First-principles data

Ir(Me-amd)(CO)2 adsorbed on Si-terminated IrSi(011) (axes b < a < c), Me-amd: N,N'-dimethylacetamidinate by rev-vdW-DF2 → nearest surface Si distance from adsorbate Ir 2.52 angstrom, shortest iridium-iridium bond from adsorbate to surface 2.84 angstrom, nearest surface Si distance from adsorbate N 1.82 angstrom, nearest surface Ir distance from adsorbate C 1.97 angstrom, nearest surface Si distance from adsorbate C 2.39 angstrom, nearest surface Si distance from adsorbate O 1.95 angstrom